Computed values

According to transition-state theory on HSE06-D3(BJ)//r2SCAN+rVV10, the reaction O-[C3H9Si]* + Hf(NMe2)4 → O-Hf(NMe2)3* + [C3H9Si]NMe2 (Hf(NMe2)4 = tetrakis(dimethylamido)hafnium) at a full inhibitor layer of (dimethylamino)trimethylsilane (bound by SiMe3(NMe2) → SiC3H9* + C2H6N*; 0.8 per nm²) on pristine amorphous HfO2 (1.19 nm² cell, gas at 10 Pa) (remark: not checked against measurements; one patch of a glass that a learned potential made; with estimated vibrations) has a log10 of the net rate per site in s⁻¹, ignoring competing reactions (150 °C) of -3.2, a log10 of the net rate per site in s⁻¹, ignoring competing reactions (250 °C) of -2.4 and a log10 of the net rate per site in s⁻¹, ignoring competing reactions (350 °C) of -3.4.
At the transition-state theory on r2SCAN+rVV10 level, the reaction O-H* + MoO2(acac)2 → O-MoO2(acac)* + Hacac (MoO2(acac)2 = bis(acetylacetonato)dioxomolybdenum) at a full inhibitor layer of bis(dimethylamino)dimethylsilane (bound by SiMe2(NMe2)2 + H* → SiC4H12N* + C2H7N; 1.8 per nm²) on amorphous Al2O3 with 7.2 OH per nm² (1.11 nm² cell, gas at 10 Pa) (remark: not checked against measurements; one patch of a glass that a learned potential made; the slab has a lower form; with estimated vibrations) shows a Arrhenius activation energy of desorption of the gaseous product (250 °C) of 0.53 eV, a log10 of the prefactor of desorption of the gaseous product in s⁻¹ (250 °C) of 17.9 and a log10 of the rate constant of desorption of the gaseous product in s⁻¹ (250 °C) of 12.8.
According to optB88-vdW//r2SCAN+rVV10, the reaction Si-H* + MoO2Cl2 → Si-MoO2Cl* + HCl on Si(110), with one H on each top Si atom (1.25 nm² cell) (remark: r2SCAN+rVV10 missed its lab check on barriers; a higher saddle may lie on the way; a spin crossing wasn't calculated; an unconfirmed saddle) has an activation barrier (from the adsorbed state) of 1.77 eV and a transition-state energy (relative to the separated reactants) of 1.32 eV.
At the transition-state theory on rev-vdW-DF2//r2SCAN+rVV10 level, the reaction Ru(dmpd)2 → C14H21Ru* + H* (by C-H scission; Ru(dmpd)2 = bis(2,4-dimethylpentadienyl)ruthenium) at a full inhibitor layer of (dimethylamino)trimethylsilane (bound by SiMe3(NMe2) → SiC5H14N* + ½ H2; 1.9 per nm²) on Ru(0001) (clean surface) (1.57 nm² cell, gas at 10 Pa) (remark: not checked against measurements; an unconfirmed saddle; the inhibitors move aside, over an unknown barrier; with estimated vibrations) shows a Arrhenius activation energy of the reaction from the adsorbed state (250 °C) of 1.25 eV and a log10 of the rate constant of the reaction from the adsorbed state in s⁻¹ (250 °C) of 0.4.
At the transition-state theory on r2SCAN+rVV10 level, the reaction Mo(PhEt)2 → Mo(PhEt)* + PhEt* (Mo(PhEt)2 = bis(ethylbenzene)molybdenum) on Cu(111) (clean surface) (1.48 nm² cell, gas at 10 Pa) (remark: this method missed its lab check on sticking probabilities; crowded by its periodic images; the adsorbed molecule is an ion; the path was followed in a higher electronic state; the saddle covers only part of the step) shows a Arrhenius activation energy of the reaction from the adsorbed state (250 °C) of 1.37 eV, a log10 of the prefactor of the reaction from the adsorbed state in s⁻¹ (250 °C) of 12.8 and a log10 of the rate constant of the reaction from the adsorbed state in s⁻¹ (250 °C) of -0.5.
According to r2SCAN+rVV10, a full inhibitor layer of benzenethiol (bound by PhSH → C6H5S* + ½ H2) on W(110) (clean surface) (1.48 nm² cell, 2.0 molecules per nm²) has a mean length of the S-W bonds to the surface of 2.51 Å, a mean length of the C-W bonds to the surface of 2.45 Å, a mean Bader charge of a molecule's largest adsorbed fragment of -1.78 e and a change in the cell's dipole moment from the uninhibited surface (positive if its positive end points outward) of 1.18 e Å.
According to HSE06-D3(BJ)//r2SCAN+rVV10, the reaction PCl3 → PCl2* + Cl* on Ge(100)-(2×1), with one H on each dimer atom (1.28 nm² cell) (remark: r2SCAN+rVV10 missed its lab check on barriers; a structure isn't fully relaxed; an approximate top, which may be no true saddle; other bonds change too; the saddle may be that of another motion) has an activation barrier (from the adsorbed state) of 1.40 eV and a transition-state energy (relative to the separated reactants) of 0.93 eV.
According to optB88-vdW//r2SCAN+rVV10, MoCl5 adsorbed on a full inhibitor layer of diethyl disulfide (bound by Et2S2 → 2 C2H5S*; 2.8 per nm²) on bare (100) face of TiN (1.78 nm² cell) (remark: not checked against measurements; its electronic state is in doubt; the adsorbed precursor is ionized, so this holds only at about one per cell) has a molecular adsorption energy (negative if bound) of -1.44 eV.
At the r2SCAN+rVV10 level, the reaction AlHMe2 → AlC2H6* + H* (AlHMe2 = hydridodimethylaluminium) at a full inhibitor layer of (dimethylamino)trimethylsilane (bound by SiMe3(NMe2) + H* → SiC3H9* + C2H7N; 2.8 per nm²) on amorphous SiO2 with 4.1 OH per nm² (1.45 nm² cell) (remark: one patch of a glass that a learned potential made; the slab has a lower form) shows a reacting H-Si distance at the transition state of 1.50 Å, a reacting O-Si distance at the transition state of 1.75 Å, a reacting Al-O distance at the transition state of 2.38 Å and a reacting Al-H distance at the transition state of 2.22 Å.
At the transition-state theory on rev-vdW-DF2//r2SCAN+rVV10 level, the reaction [C6H6N]* + Ta(NMe2)5 → NMe2* + [C6H6N]Ta(NMe2)4* (Ta(NMe2)5 = pentakis(dimethylamido)tantalum) at a full inhibitor layer of aniline (bound by aniline → C6H6N* + ½ H2; 3.9 per nm²), less one molecule per cell, on bare cubic TaN(100), distorted (1.54 nm² cell, gas at 10 Pa) (remark: not checked against measurements; from a constrained structure, not a true saddle; its electronic state is in doubt; the ideal slab's distortion is peculiar to this cell; with estimated vibrations) shows a log10 of the rate constant of the reaction from the adsorbed state in s⁻¹ (250 °C) of -48.7.
According to r2SCAN+rVV10, the reaction Ru(cymene)(chd) → Ru(cymene)* + chd (Ru(cymene)(chd) = (1,3-cyclohexadiene)(p-cymene)ruthenium) on native cobalt oxide, modelled as wurtzite CoO(0001) with 5.7 bridging OH/nm² (1.40 nm² cell) (remark: not checked against measurements) has a reaction energy (from the separated reactants to the adsorbed products) of -0.12 eV, a reaction energy (from the separated reactants to the separated products) of 0.61 eV and a desorption energy of the gaseous product of 0.73 eV.
At the r2SCAN+rVV10 level, the reaction Ru(dmbd)(CO)3 → Ru(dmbd)(CO)2* + CO (Ru(dmbd)(CO)3 = tricarbonyl(2,3-dimethylbutadiene)ruthenium) on amorphous Si3N4 surface with 4.3 F atoms and 4.3 NH groups per nm² (1.16 nm² cell) (remark: an unconfirmed saddle; one patch of a glass that a learned potential made; the slab has a lower form) shows a Bader charge of the reacting N atom at the transition state of -2.35 e, a Bader charge of the reacting Ru atom at the transition state of 0.80 e and a Bader charge of the reacting C atom at the transition state of 1.16 e.
At the transition-state theory on rev-vdW-DF2//r2SCAN+rVV10 level, the reaction Mo(NtBu)2(NMe2)2 → C12H29MoN4* + H* (by C-H scission; Mo(NtBu)2(NMe2)2 = bis(tert-butylimido)bis(dimethylamido)molybdenum) on Ru(0001) surface covered by disordered RuO2 with 3.8 OH/nm² (Ru native-oxide model) (1.57 nm² cell, gas at 10 Pa) (remark: this method missed its lab check on sticking probabilities; includes a change of the surface's moments; its electronic state is in doubt; one patch of a glass that a learned potential made; with estimated vibrations) shows a log10 of the rate constant of the reaction from the adsorbed state in s⁻¹ (250 °C) of 2.9.
At the transition-state theory on r2SCAN+rVV10 level, the reaction Ru(tmm)(CO)3 → Ru(CO)3* + tmm* (Ru(tmm)(CO)3 = tricarbonyl(trimethylenemethane)ruthenium) on O-precovered Mo(110) (θ = 0.5 ML, threefold hollows, 2×1 structure) (1.12 nm² cell, gas at 10 Pa) (remark: this method missed its lab check on sticking probabilities; a lower, reacted state exists; crowded by its periodic images; with estimated vibrations) shows a Arrhenius activation energy of the reaction from the adsorbed state (250 °C) of 0.49 eV, a log10 of the prefactor of the reaction from the adsorbed state in s⁻¹ (250 °C) of 13.8, a log10 of the rate constant of the reaction from the adsorbed state in s⁻¹ (250 °C) of 9.1, a log10 of the reverse rate constant in s⁻¹ (250 °C) of 7.3 and a log10 of the forward rate per site in s⁻¹, ignoring the reverse reaction (250 °C) of 3.5.
According to rev-vdW-DF2//r2SCAN+rVV10, the reaction O-H* + Mo(MeCp)(CO)2(NO) → O-Mo(CO)2(NO)* + MeCpH (Mo(MeCp)(CO)2(NO) = dicarbonyl(methylcyclopentadienyl)(nitrosyl)molybdenum) on amorphous MoO3 with 4.1 OH/nm² (model of the native oxide on Mo) (1.46 nm² cell) (remark: not checked against measurements; one patch of a glass that a learned potential made) has a reaction energy (from the separated reactants to the adsorbed products) of -0.79 eV.
At the transition-state theory on HSE06-D3(BJ)//r2SCAN+rVV10 level, the reaction MoOCl4 → MoCl4* + O* on dimerized (100) face of Si0.5Ge0.5 (2×1 reconstruction, every dimer atom singly H-terminated) (1.22 nm² cell, gas at 10 Pa) (remark: r2SCAN+rVV10 missed its lab check on sticking probabilities; a higher saddle may lie on the way; one random arrangement of the alloy; other bonds change too; with estimated vibrations) shows a log10 of the reverse rate constant in s⁻¹ (250 °C) of -5.8.
According to optB88-vdW//r2SCAN+rVV10, H2 adsorbed on amorphous Ta2O5 with 4.7 OH/nm² after Mo(cht)(CO)3 → Mo(cht)(CO)2* + CO (1.27 nm² cell) (remark: not checked against measurements; one patch of a glass that a learned potential made; the slab has a lower form) has a molecular adsorption energy (negative if bound) of -0.13 eV.